First-principles data

When one impact of a neutral 50 eV Ar atom on α-cristobalite SiO2(101) with 4.9 single silanols per nm², after adding 2.5 HF per nm² (incident along the normal, aimed at a point 0.1 Å from the highest Si atom, on a line that passes 0.65 Å from F 0.4 Å above the top and 0.10 Å from Si 1.1 Å below the top, slab at 0 K) is calculated with r2SCAN molecular dynamics (remark: the total energy wasn't well conserved; one trajectory, not a mean), the maximum Si recoil energy in the slab is 3.59 eV, the maximum O recoil energy in the slab is 6.36 eV, the maximum H recoil energy in the slab is 0.38 eV and the maximum F recoil energy in the slab is 23.74 eV.